Task: estimate the r²SCAN+rVV10 with the gap of HSE06, with independent particles result for Mg₂Si (magnesium silicide) (Fm3̄m) (gap: HSE06, wavelength: 326, period: 90, width: 27, height: 134).
Answer: optical constant n of the film at a wavelength of 326 nm 2.57 and k_film(326 nm) 4.38